DFT results

Compound & Space group & Functional & Volume per atom [Å³ per atom] \\
\hline
CaCo₄Sn₁₂ & No. 204 & r2SCAN & 22.8 \\